Calculated properties

* ordered Cd₀.₅Zn₀.₅S₀.₅Se₀.₅ (R3m), neutral Se-site vacancy (V_{Se}) (site 3 of 4), 48-atom supercell: r2SCAN average outward displacement of the defect's nearest neighbors -0.385 Å, maximum host-atom displacement 0.601 Å
* InBa₃S₄Cl (I4/mcm), neutral In-site vacancy (V_{In}), 36-atom supercell: HSE06 average outward displacement of the defect's nearest neighbors -0.415 Å, maximum host-atom displacement 0.822 Å
* CrRh2Ni5 (Pbam), neutral Cr-on-Ni antisite (site 2 of 3), 32-atom cell: r2SCAN average outward displacement of the defect's nearest neighbors -0.013 Å, maximum host-atom displacement 0.047 Å
* As2 Cd2 K1 Rb1 (#99), neutral Rb-on-K antisite, supercell size: 24 atoms: r2SCAN average outward displacement of the defect's nearest neighbors 0.005 Å, maximum host-atom displacement 0.014 Å
* ordered Hf₀.₇₅Zr₀.₂₅S₁.₇₅Se₀.₂₅ (Pm), neutral S-site vacancy (V_{S}) (site 4 of 7), 24-atom supercell: r2SCAN+D3(BJ) average outward displacement of the defect's nearest neighbors 0.070 Å, maximum host-atom displacement 0.072 Å
* ordered Rb₀.₅K₀.₅Br₀.₅I₀.₅ (P4/mmm), neutral Br-site vacancy (V_{Br}), 32-atom supercell: PBEsol average outward displacement of the defect's nearest neighbors 0.122 Å, maximum host-atom displacement 0.257 Å
* Pd₅Mo (Cmmm), neutral Pd-on-Mo antisite defect (Pd_{Mo}), 36-atom supercell: r2SCAN average outward displacement of the defect's nearest neighbors 0.045 Å, maximum host-atom displacement 0.055 Å
* ordered VMn₂Ge₀.₅Si₀.₅ (P4/mmm), neutral vanadium-on-Ge antisite defect, 32-atom supercell: PBEsol average outward displacement of the defect's nearest neighbors -0.050 Å, maximum host-atom displacement 0.050 Å
* Ni₃PtGeSi₃ (R3), neutral Ge-site vacancy (V_{Ge}), 32-atom supercell: r2SCAN average outward displacement of the defect's nearest neighbors -0.037 Å, maximum host-atom displacement 0.206 Å
* TlZnCl3 (Cc), neutral Zn-on-Tl antisite, 30-atom cell: r2SCAN average outward displacement of the defect's nearest neighbors -0.011 Å, maximum host-atom displacement 0.255 Å
* Ga₂In₅As₃Sb₄ (Cm), neutral Ga-site vacancy (V_{Ga}) (next to 3 As and 1 Sb), 42-atom supercell: r2SCAN average outward displacement of the defect's nearest neighbors -0.494 Å, maximum host-atom displacement 2.131 Å
* Sn₂Pb₂MgSe₅ (Imm2), neutral Se-site vacancy (V_{Se}) (next to 4 Pb and 2 Sn), 30-atom supercell: r2SCAN average outward displacement of the defect's nearest neighbors -0.130 Å, maximum host-atom displacement 0.320 Å
* VMg₅O₆ (C2/m), neutral Mg-site vacancy (v_{Mg}) (site 1 of 3), 36-atom supercell: r2SCAN average outward displacement of the defect's nearest neighbors 0.148 Å, maximum host-atom displacement 0.197 Å
* GaMgCa₆ (I4/mmm), neutral Mg-site vacancy (V_{Mg}), 32-atom supercell: r2SCAN average outward displacement of the defect's nearest neighbors -0.092 Å, maximum host-atom displacement 0.114 Å
* Nb5Ga2Sb (I4/mcm), neutral Nb vacancy (11-fold site), 32-atom cell: r2SCAN average outward displacement of the defect's nearest neighbors -0.031 Å, maximum host-atom displacement 0.222 Å
* In2Ga2BAs5 (Cm), neutral As vacancy (site 5 of 5), 50-atom cell: r2SCAN average outward displacement of the defect's nearest neighbors -0.404 Å, maximum host-atom displacement 0.545 Å